First-principles data

Within vdW-DF-cx, Tl3(BH4)Cl2 (space group Amm2, No. 38) is found to have a mean atomic volume of 19 Å³/atom.
Within HSE06, LiCdAs (space group P4/nmm, No. 129) is found to have a computed E_gap of 0.6 eV.
CaPtP (space group Pmc21, No. 26) was studied in r2SCAN+rVV10, where its plasmonic figure of merit −ε′/ε″ at 633 nm equals 0.00 and its optical reflectance for 633 nm light equals 46 %.
Within r2SCAN+rVV10, Cs2PbBi2 (space group Ibam) is found to have a magnetization M of 0.0 μB per atom.
Within r2SCAN+rVV10, Ba2HgO2I2 (space group C2/m, No. 12) is found to have a formation enthalpy of -2.1 eV atom⁻¹.
high-pressure delta-vanadia was studied in r2SCAN, averaged at 300 K, where its avg. m_h* equals 2.33 mₑ.
Within the Bethe-Salpeter equation (on r2SCAN's bands), Ca2NbO3N (space group P212121) is found to have a BSE-calculated electron–hole binding energy of the lowest-lying spin-singlet exciton of 0.395 eV, a first bright exciton energy above S_1 of 0.000 meV, an E(first non-dark singlet) − E(S_1) of 0.000 meV, a total oscillator strength of the lowest bright exciton of 0.85 per nm³, a lowest bright exciton oscillator strength for optimally polarised light of 2.5 per nm³ and a singlet–triplet energy gap ΔE_ST of 90.5 meV.
Within r2SCAN, AlB2-type tungsten diboride is found to have a magnetization M of 0.0 μB per atom.